reaction of MoCl4 with CH3OH to form Mo(CH3O)Cl3 and HCl in the gas phase by transition-state theory with Eckart tunneling on ωB97M-V//ωB97X-D3(BJ) (remark: this method missed its lab check on rates) => common logarithm of the high-pressure limiting rate coefficient in cm³ molecule⁻¹ s⁻¹ at 100 °C -13.5, common logarithm of the high-pressure limiting rate coefficient in cm³ molecule⁻¹ s⁻¹ at 200 °C -13.5, common logarithm of the high-pressure limiting rate coefficient in cm³ molecule⁻¹ s⁻¹ at 300 °C -13.4, common logarithm of the high-pressure limiting rate coefficient in cm³ molecule⁻¹ s⁻¹ at 400 °C -13.3
gas-phase dissociative electron attachment e⁻ + AlPhCl → AlPh⁻ + Cl by r2SCAN-D4//ωB97X-D3(BJ) (remark: not checked against measurements) => 0 K thermochemical limit for the reaction 3.39 eV